{"compound": "Mg-Hf co-doped wurtzite AlN with 16.7% Mg and 16.7% Hf on the cation sites", "system": "(0001) layer biaxially strained by +3%, one quasi-random Al32Mg8Hf8N48 structure, one polar domain", "method": "r2SCAN+rVV10", "remark": "this method missed its lab check", "piezoelectric constant d33,f of a clamped film (along its normal) [pm/V]": 23.07}
{"compound": "polar orthorhombic (Pca21) Hf0.5Zr0.5O2 with La on 6.25% of the cation sites and compensating vacancies on 1.56% of the O sites", "system": "(111)-oriented film, ε = -1% (biaxial), one Hf15Zr15La2O63 special quasirandom structure, monodomain, x1 along the long cell axis, x3 along P referenced to fluorite", "method": "r2SCAN meta-GGA", "remark": "not checked against measurements", "piezoelectric constant d33,f of a clamped film (along its normal) [pm/V]": -5.92}
{"compound": "polar orthorhombic (Pca21) HfO2", "system": "monodomain (111) film at a biaxial strain of -3%, Voigt axes set with 1 on the long axis and 3 on the polarization vector counted from the fluorite structure", "method": "DFT (PBEsol)", "remark": "not checked against measurements", "piezoelectric constant d33,f of a clamped film (along its normal) [pm/V]": -3.10}
{"compound": "Y,Ta-codoped polar orthorhombic ZrO2 (Pca2₁) with 6.25% Y and 6.25% Ta on the cation sites", "system": "(001)-oriented film, ε = -2% (biaxial), one Zr28Y2Ta2O64 special quasirandom structure, monodomain, x1 along the long cell axis, x3 along P referenced to fluorite", "method": "r2SCAN meta-GGA", "remark": "not checked against measurements", "piezoelectric constant d33,f of a clamped film (along its normal) [pm/V]": -2.01}
{"compound": "Mg-Si co-doped wurtzite GaN with 8.33% Mg and 8.33% Si on the cation sites", "system": "(0001) layer biaxially strained by -2%, one quasi-random Ga40Mg4Si4N48 structure, one polar domain", "method": "DFT (PBEsol)", "remark": "the same calculation in r2SCAN+rVV10 missed its lab check", "piezoelectric constant d33,f of a clamped film (along its normal) [pm/V]": 1.36}
{"compound": "polar orthorhombic (Pca21) Hf0.5Zr0.5O2 with Er on 6.25% of the cation sites and compensating vacancies on 1.56% of the O sites", "system": "(001)-oriented film, ε = +2% (biaxial), one Hf15Zr15Er2O63 special quasirandom structure, monodomain, x1 along the long cell axis, x3 along P referenced to fluorite", "method": "r2SCAN+rVV10", "remark": "not checked against measurements", "piezoelectric constant d33,f of a clamped film (along its normal) [pm/V]": -5.73}
{"compound": "orthorhombic (oIII, Pca2_1) HfO2 with 1.56% of its oxygen sites left vacant without charge compensation", "system": "single-domain (001)-oriented film, -2% biaxial strain, Hf32O63 supercell, axis 1 along the long axis, axis 3 along the polarization referenced to fluorite", "method": "r2SCAN meta-GGA", "remark": "not checked against measurements", "piezoelectric constant d33,f of a clamped film (along its normal) [pm/V]": -1.84}
{"compound": "wurtzite AlN with 25% Sc on the cation sublattice", "system": "(0001) layer biaxially strained by 0%, one quasi-random Al36Sc12N48 structure, one polar domain", "method": "DFT (PBEsol)", "remark": "not checked against measurements", "piezoelectric constant d33,f of a clamped film (along its normal) [pm/V]": 10.56}
{"compound": "wurtzite GaN with La on 33.3% of the cation sites", "system": "(0001) film at +3% biaxial strain, one quasi-random Ga32La16N48 cell, single domain", "method": "DFT (PBEsol)", "remark": "the same calculation in r2SCAN+rVV10 missed its lab check", "piezoelectric constant d33,f of a clamped film (along its normal) [pm/V]": 6.84}
{"compound": "polar orthorhombic (Pca21) ZrO2 with Al on 6.25% of the cation sites and compensating vacancies on 1.56% of the O sites", "system": "(001) film at -1% biaxial strain, one quasi-random Zr30Al2O63 cell, single domain, axis 1 the long one and 3 along the polarization as counted from fluorite", "method": "DFT-LDA", "remark": "not checked against measurements", "piezoelectric constant d33,f of a clamped film (along its normal) [pm/V]": -2.65}
{"compound": "Ce-doped polar orthorhombic HfO2 (Pca2₁) with Ce on 6.25% of cation sites", "system": "(001)-oriented film, ε = -2% (biaxial), one Hf30Ce2O64 special quasirandom structure, monodomain, x1 along the long cell axis, x3 along P referenced to fluorite", "method": "r2SCAN+rVV10", "remark": "not checked against measurements", "piezoelectric constant d33,f of a clamped film (along its normal) [pm/V]": -2.15}
{"compound": "wurtzite GaN with Lu on 33.3% of the cation sites", "system": "(0001) film at -1% biaxial strain, one quasi-random Ga32Lu16N48 cell, single domain", "method": "r2SCAN+rVV10", "remark": "this method missed its lab check", "piezoelectric constant d33,f of a clamped film (along its normal) [pm/V]": 5.95}
{"compound": "polar orthorhombic (Pca21) HfO2 with Sr on 3.12% of the cation sites and compensating vacancies on 1.56% of the O sites", "system": "(001)-oriented film, ε = -3% (biaxial), one Hf31SrO63 special quasirandom structure, monodomain, x1 along the long cell axis, x3 along P referenced to fluorite", "method": "DFT-LDA", "remark": "not checked against measurements; functionals disagree widely", "piezoelectric constant d33,f of a clamped film (along its normal) [pm/V]": -1.80}
{"compound": "Si-doped polar orthorhombic Hf0.5Zr0.5O2 (Pca2₁) with Si on 6.25% of cation sites", "system": "(001)-oriented film, ε = -2% (biaxial), one Hf15Zr15Si2O64 special quasirandom structure, monodomain, x1 along the long cell axis, x3 along P referenced to fluorite", "method": "r2SCAN+rVV10", "remark": "not checked against measurements", "piezoelectric constant d33,f of a clamped film (along its normal) [pm/V]": -3.37}
{"compound": "polar orthorhombic (Pca21) Hf0.5Zr0.5O2 with Sc on 6.25% of the cation sites and compensating vacancies on 1.56% of the O sites", "system": "(001)-oriented film, ε = -1% (biaxial), one Hf15Zr15Sc2O63 special quasirandom structure, monodomain, x1 along the long cell axis, x3 along P referenced to fluorite", "method": "DFT (PBEsol)", "remark": "not checked against measurements", "piezoelectric constant d33,f of a clamped film (along its normal) [pm/V]": -2.44}
{"compound": "polar orthorhombic (Pca21) Hf0.5Zr0.5O2 with Ga on 6.25% of the cation sites and compensating vacancies on 1.56% of the O sites", "system": "(111)-oriented film, ε = -1% (biaxial), one Hf15Zr15Ga2O63 special quasirandom structure, monodomain, x1 along the long cell axis, x3 along P referenced to fluorite", "method": "DFT (PBEsol)", "remark": "not checked against measurements", "piezoelectric constant d33,f of a clamped film (along its normal) [pm/V]": -6.85}